At the r2SCAN meta-GGA level, AlGa₄N₃As₂ (No. 1) shows a mixing enthalpy with respect to C2 Ga₅N₃As₂ and C2 Al₅N₃As₂ of 9.986 meV atom⁻¹.